formula; case; functional; remark; result
In-Ga-Zn oxide (amorphous, 1:4:1 metal atomic ratio); "In atom (neighbours O at 2.09, 2.17, 2.21, 2.31 and 2.32 Å; H at 1.86 Å; nearest metal Ga at 2.91 Å; 1.86 Å from the defect) at interstitial H (charge -1; as H on metal; nearest metals In at 1.9 Å, In at 2.0 Å, Zn at 2.8 Å, In at 2.9 Å and Ga at 3.2 Å)"; r2SCAN ΔSCF; "not checked against measurements; a learned potential made the glass; usually not the lowest form at this charge; without the cell's charged background, about 0.2 eV higher per unit of positive charge"; core-level In 3d binding-energy shift (relative to its element's mean in the defect-free film) -0.08 eV
Na_i in amorphous SiO2; q = +1, average of the lowest-energy sites of the cells; r2SCAN meta-GGA; "this method missed its lab check; a learned potential made the glass"; distance from Na to its nearest atom 2.41 Å